{"formula": "Al2CS", "sg": "R3m", "case": "(11-20) surface, 6.8 Å film", "xc": "PET-MAD-S 1.6 (machine-learned potential)", "surface energy [J/m2]": 1.1}